{"compound": "CoSCl", "space_group": "C2/m, monoclinic", "method": "r2SCAN+rVV10", "effective mass of electrons [m_0]": 0.85}
{"compound": "Sr2Ni3ZnGe4", "space_group": "P-4m2, tetragonal", "method": "r2SCAN", "shear elastic modulus [GPa]": 47.3, "E [GPa]": 121, "Poisson ratio (ν)": 0.28, "density [g/cm3]": 6.61, "B [GPa]": 90.0, "universal anisotropic index": 0.36}
{"compound": "MgRh6Cu", "space_group": "C2/m, monoclinic", "method": "r2SCAN", "calculated bandgap [eV]": 0.0}
{"compound": "Zr3VFe8", "space_group": "R3m, rhombohedral", "method": "r2SCAN", "principal component of the electric field gradient at the vanadium site [×10²¹ V/m²]": 0.18, "asymmetry parameter of the electric field gradient at V": 0.00, "absolute value of eQV_zz/h at the vanadium nucleus [MHz]": 0.220, "frequency of the uppermost V NQR line [MHz]": 0.047}
{"compound": "C3H10HgI3N", "space_group": "P21/c, monoclinic", "method": "r2SCAN+rVV10", "electron DOS effective mass [m_0]": 0.62, "effective density of states in the conduction band at 300 K [cm^-3]": 1.2e+19, "energy separation to the next conduction band [eV]": 0.07, "valence-band hole effective mass [m_0]": 5.2, "hole DOS effective mass [m_0]": 6.6, "N_v at 300 K [cm^-3]": 4.3e+20}
{"compound": "Ca5Ge2P6", "space_group": "Pbam, orthorhombic", "method": "r2SCAN", "r²SCAN bandgap excluding SOC [eV]": 0.10}
{"compound": "Y2MgS4", "space_group": "Cmc21, orthorhombic", "method": "r2SCAN", "linear pressure coefficient of E_g [meV/GPa]": -41.7, "calculated dE_g/d ln V [eV]": 3.13, "calculated dE_g^dir/d ln V [eV]": 2.55, "B [GPa]": 75.0}
{"compound": "TlHg5Cl11", "space_group": "C2/m", "method": "r2SCAN+rVV10", "single-crystal elastic constant C46 [GPa]": -0.1}
{"compound": "Ba3ThSe7", "space_group": "Imm2, orthorhombic", "method": "r2SCAN+rVV10", "hole effective mass along the b axis [m_0]": 0.86, "m_h* along a [m_0]": 1.5, "hole effective mass along [001] [m_0]": 12}
{"compound": "YMo3B7", "space_group": "Pnma, orthorhombic", "method": "r2SCAN", "imaginary dielectric function ε_2 (interband only) at 0.5 eV": 63, "imaginary dielectric function ε_2 (interband only) at 0.75 eV": 39, "imaginary dielectric function ε_2 (interband only) at 1 eV": 33, "imaginary dielectric function ε_2 (interband only) at 1.25 eV": 28, "imaginary dielectric function ε_2 (interband only) at 1.5 eV": 31, "imaginary dielectric function ε_2 (interband only) at 2 eV": 23}
{"compound": "Ni2RhPt3", "space_group": "Cmmm", "method": "r2SCAN", "ρλ along the worst axis [×10⁻¹⁶ Ω m²]": 8.06, "spin polarisation of the current [%]": 13}
{"compound": "Nb4CS5", "space_group": "C2/m, monoclinic", "method": "r2SCAN", "mean Bader charge on niobium atoms [e]": 1.71, "mean Bader charge on carbon atoms [e]": -1.96, "mean Bader charge on sulfur atoms [e]": -0.98}
{"compound": "UTaN2", "space_group": "Pnma", "method": "r2SCAN", "net spin moment [μ_B/atom]": 0.0}
{"compound": "MnFe2NiN", "space_group": "P4/mmm", "method": "HSE06", "calculated bandgap [eV]": 0.0}
{"compound": "Ra2ScTaO6", "space_group": "Fm-3m", "method": "r2SCAN", "calculated bandgap [eV]": 3.6}
{"compound": "La4SnSbTe2", "space_group": "P2/m, monoclinic", "method": "r2SCAN+rVV10", "calculated band gap including spin-orbit coupling [eV]": 0.00}